DFT-r2SCAN run on TmVO4 in I41/amd, (101) surface, ending in Tm over 2 O, from the bulk band edges (remark: 4f levels left out) finished: E_vac − E_CBM = 2.92 eV
DFT-HSE06 run on monoclinic CH3NH3AsO2·H2O in P21, monoclinic, (101) face, outermost layer 2 H, subsurface O, from the bulk band edges finished: E_vac − E_CBM = 0.23 eV